Calculated properties

When 6R-PbI₂ is calculated with HSE, the theoretical least direct gap is 2.95 eV. In the lab, PbI2 (P-3m1) shows a band gap of 2.4 eV (approximate).
We ran r2SCAN+rVV10 on Bi3O2S2Cl [I4mm] and found that its density is 7.55 g/cm³ and its cohesive energy is 3.66 eV/atom.
We ran phonons alone in PBEsol, at 300 K on TiSb₂ [I4/mcm] and found that its mean free path of electrons at 300 K is 16.8 nm.
When TlSe-type In₀.₅Ga₀.₅Te [I4/mcm] is calculated with r²SCAN, the density is 5.90 g/cm³, the energy above competing phases is 103 meV/atom, the cohesive energy is 2.80 eV/atom and the states at Fermi level is 0.00 per eV per atom.
We ran r²SCAN on SrY2Si3O10 [P4/mmm] and found that its formation energy is -3.19 eV/atom.
When Mg2ZnBN3 [P63/mmc] is calculated with r2SCAN+rVV10, the strongest infrared line is 1802 cm⁻¹, the strength of the strongest infrared line is 1673 km/mol per formula unit, the strength per volume of all the infrared lines is 62.59 km/mol per Å³, the share of the strongest infrared line in the strength of all is 32 % and the highest vibration at Γ, without the longitudinal shift is 1868 cm⁻¹.
When GaPtGe [F4̄3m] is calculated with GGA-PBE, the volume is 18.4 Å³/atom.
We ran r2SCAN+D4 on NbSe₂Br₂ [C2/m] and found that its holes' least distance to the next band, among the states near their edge is 0.77 eV, its hole mass in the lightest direction is 1.01 mₑ, its hole mass in the heaviest direction is 5.79 mₑ, its holes' distance to the next band at their edge is 1.04 eV, its distance from the electrons' edge to the other spin's is 0.00 eV and its distance from the holes' edge to the other spin's is 0.00 eV.
When Bi₂AuAc [I4/mmm] is calculated with r2SCAN+rVV10, the density is 11.85 g/cm³, the energy above competing phases is 83 meV/atom, the cohesive energy is 3.90 eV/atom and the states at Fermi level is 0.42 per eV per atom.
When NbZrS₆ [Pm] (wavelength: 633, thickness: 10) is calculated with r2SCAN, from the optical spectrum, the plasma energy of the free electrons is 1.94 eV.
We ran HSE on CdAgI₃ [Cc] and found that its theoretical least direct gap is 2.93 eV, its density is 4.80 g/cm³ and its energy above competing phases is 16 meV/atom.
We ran r²SCAN on pseudowollastonite-type BaGeO₃ and found that its density-of-states mass of the electrons is 0.46 mₑ, its electron mass in the lightest direction is 0.46 mₑ, its electron mass in the heaviest direction is 0.49 mₑ, its electrons' distance to the next band at their edge is 1.40 eV, its density-of-states mass of the holes is 13.33 mₑ and its hole mass in the lightest direction is 10.51 mₑ.
When CaLiSi [Immm] is calculated with r²SCAN, the theoretical band gap is 0.00 eV.
When InCaI₃ [Cmcm] is calculated with r2SCAN+rVV10, the density-of-states mass of the electrons is 0.59 mₑ, the electron mass in the lightest direction is 0.39 mₑ, the electron mass in the heaviest direction is 0.93 mₑ, the electrons' distance to the next band at their edge is 0.51 eV, the density-of-states mass of the holes is 1.96 mₑ and the hole mass in the lightest direction is 1.56 mₑ.
When Ta₂LiS₄ [P3̄m1] is calculated with r²SCAN, the volume is 17.7 Å³/atom.
When beta-Zn₂P₂O₇ [C2/m] is calculated with DD-r2SCANH with spin-orbit coupling, the excess of the least direct gap over the band gap by DD-r2SCANH is 0.60 eV.
When LiPt2Zn [P4/mmm] is calculated with r²SCAN, the resistivity at 300 K of a square wire 8 nm wide in r2SCAN is 17.9 μΩ cm.
We ran a learned potential, harmonic, on a structure that the potential relaxed and DFT didn't on PdNa₂Cl₄ [P4/mmm] and found that its lowest optical phonon at Γ (negative if imaginary) by a learned potential is -28 cm⁻¹, its highest phonon at Γ without the LO shift by a learned potential is 357 cm⁻¹, its lowest phonon among the waves that double the cell (negative if imaginary) by a learned potential is -55 cm⁻¹, its most imaginary phonon (negative, or 0 if there is none) by a learned potential is -55 cm⁻¹ and its top of the phonon spectrum by a learned potential is 373 cm⁻¹.
We ran HSE on Ca3GeSe4 [Pmn21] and found that its theoretical least direct gap is 1.47 eV.
When Pd3HgPbS2 [R-3m] is calculated with GGA-PBEsol, the phonon-limited resistivity at 300 K along the best direction is 35.77 μΩ cm, the ratio of the highest to the lowest resistivity by direction is 1.12, the phonon-limited resistivity at 77 K by Ziman's formula is 7.52 μΩ cm, the rise of the phonon-limited resistivity with temperature at 300 K is 0.35 % per K, the Drude lifetime of the electrons at 300 K is 16.1 fs and the plasma energy in PBEsol is 2.86 eV.
When MnNiLi₂O₄ [P2/m] is calculated with r2SCAN+U, the theoretical least direct gap is 1.33 eV.
We ran r²SCAN on ZrIr3B [Pm-3m] and found that its density is 15.78 g/cm³, its energy above competing phases is 193 meV/atom, its cohesive energy is 7.27 eV/atom and its states at Fermi level is 0.07 per eV per atom.
We ran r²SCAN on orthorhombic perovskite NbSrO₃ and found that its net magnetic moment is 0.00 μB/atom.
When InPbIBr₂ [P1̄] is calculated with BEEF-vdW, the volume is 44.4 Å³/atom.
When GaMg₃N [Pm3̄m] is calculated with r²SCAN, the logarithmic mean energy of the phonons that couple in r2SCAN is 23.5 meV and the product of λ and the phonons' mean square energy in r2SCAN is 315 meV².
When Mo₃RbO₉ [P6/mmm] is calculated with r2SCAN+rVV10, the spin polarisation of the current, negative for the minority spin is 0.0 %, the root-mean-square Fermi velocity is 7.76 10⁵ m/s, the lowest plasma frequency of any direction is 2.82 eV, the resistivity times mean free path is 31.2 10⁻¹⁶ Ω m², the resistivity times mean free path, along the best axis is 18.3 10⁻¹⁶ Ω m² and the resistivity times mean free path, along the worst axis is 48.3 10⁻¹⁶ Ω m².
We ran r2SCAN+rVV10 on Zn₂Ca₂Br [P6₃/mmc] and found that its volume is 25.3 Å³/atom.
When HfBaS₃ [I4/mcm] is calculated with r2SCAN+rVV10 (remark: without LO-TO splitting), the highest zone-center phonon frequency is 447 cm-1.
We ran r²SCAN on Cu₂CaGe₂ [I4/mmm] and found that its highest vibration at Γ, without the longitudinal shift is 230 cm⁻¹, its lowest optical vibration is 63 cm⁻¹ and its frequency of Ca in step with its own copies is 166 cm⁻¹.
We ran r²SCAN on CdAg₆Sb [Pmm2] and found that its net magnetic moment is 0.00 μB/atom.
When ordered Na₀.₂₅Li₀.₇₅H [P4/mmm] is calculated with r²SCAN, the density is 1.01 g/cm³ and the energy above competing phases is 45 meV/atom.
When Pd₂MgK₂ [P4/nmm] (wavelength: 633, thickness: 10) is calculated with GGA-PBEsol, the yellowness b* is 1, the chroma C* is 6, the share of sunlight that a flat surface absorbs is 40 %, the transmittance of daylight through a film 10 nm thick is 63 %, the width of the hyperbolic range of photon energy is 0.00 eV and the contrast of the reflectance between polarisations at 633 nm is 26 points.